Calculated properties

Crystal, Space group, System, Theory, Cell volume per atom [A^3/atom]
Ga₃BP₄, P4̄m2, (001) in-plane biaxial strain of +0.75%, PBEsol, 18